DFT results

When Hg1 O6 Sb2 (space group No. 162) is calculated with HSE06, the calculated band gap is 2.23 eV.